Calculated properties

Mg3Sc4Hf in P4/mmm | r²SCAN | density of electronic states g(E) within roughly 0.2 eV on either side of the Fermi level: 0.933 states/eV per atom
SrMg2Ti2O7 in Imm2, neutral Ti vacancy, 24-atom cell | r²SCAN | net magnetic moment of the simulation cell (spin only): 4 μB | largest atomic spin magnetic moment: 0.707 μB
TiSnSe2Te2 in P2/m, monoclinic | r2SCAN+D3(BJ) | average spacing between adjacent layers: 6.404 Å
Ca12GaAu15 in R-3, rhombohedral | r2SCAN-L | density of electronic states g(E) within roughly 0.4 eV on either side of the Fermi level: 0.452 states/eV per atom
TlCO2H(001) surface in Pnna, orthorhombic, 11.7 Å slab | r²SCAN | IP: 6.55 eV
Y2ScInN4(100) surface in Pmm2, orthorhombic, 11.9 Å slab | HSE06 | IP: 3.92 eV
KTlI2(11-20) surface in R-3m, rhombohedral, 9.8 Å slab | HSEsol | calculated smallest direct gap: 3.773 eV
WPt3CuAg in I4/mmm | EAM (force field) | shear modulus (VRH average): 53.12 GPa | Young's modulus E in the Hill approximation: 146.3 GPa | highest zone-center phonon frequency of the computed cell: 199.5 cm-1 | mixing energy relative to WPt3Cu2 and WPt3Ag2 in the P4/mmm structure: 22.44 meV/atom | Voigt-Reuss-Hill Poisson ratio ν_VRH: 0.377 | longitudinal wave speed cL in a polycrystal: 3.934 km s⁻¹
Ga2TaSbO8 in Cmmm | r²SCAN | lattice parameter a: 6.420 Å | cell length b: 6.611 Å | c-axis lattice parameter: 6.118 Å
FeCo11Ni3Cu3 in P3, trigonal, dopants far apart | HISS (remark: doubtful: the run may have ended in a false, metastable or unconverged electronic or spin state) | density of electronic states g(E) within roughly 0.4 eV on either side of the Fermi level: 0.261 states/eV per atom | spin polarization ratio near the Fermi energy: -22.91 % | net magnetic moment of the simulation cell (spin only): 53.52 μB | largest atomic spin magnetic moment: 3.352 μB
TaNb2WS8 in Pmm2, As substituting for S (next to 1 Nb and 2 Ta), 1 in 16 | rVV10 | substitutional energy: 2.34 eV
RhCoNiAl3 in P4mm, tetragonal | r²SCAN | magnetic moment: 0.13 μ_B/atom